Simulation summary

GGA-PBEsol gives monoclinic FeCu₂Co₂Pt₄ [Cm] a magnetic moment per atom of 0.86 Bohr magnetons per atom.

HISS gives a (1 1 0)-oriented orthorhombic MoPtPd surface [Imm2] (d_slab = 11.2 Å) a calculated band gap of 0.00 eV.

MACE-MPA-0+D3(BJ) (machine-learned potential) gives tetragonal magnesium tin nitride (MgSnN₂) [I4̄2d] a C44 of 83.85 GPa, a Poisson's ratio (Voigt–Reuss–Hill average) of 0.333, a polycrystalline longitudinal sound velocity of 6.529 km s⁻¹, a polycrystalline shear wave velocity of 3.267 km s⁻¹ and a θ_D from elastic constants of 451.6 K.

GGA-PBEsol gives a neutral vacant Se site (Va_Se) (next to 4 Co) in tetragonal Co₅NiSe₈ [I4̄m2] (28-atom supercell) a DOS within ~0.4 eV of E_F of 0.683 states/eV per atom, a spin polarisation of the electronic states near the Fermi level of -8.38 %, a cell spin magnetic moment of 2.375 μ_B and a largest atomic spin magnetic moment of 1.447 μ_B.